Simulation summary

Task: estimate the GGA-PBEsol result for Mg4In8Sb3As [No. 8].
Answer: average distance from Sb to its 7 nearest neighbors 3.082 Å and average distance from As to its 7 nearest neighbors 2.868 Å

Q: What does GGA-PBEsol give for Mg2In4SbAs [Cc]?
A: The average distance from Sb to its 7 nearest neighbors is 3.087 Å and the average distance from As to its 7 nearest neighbors is 2.859 Å.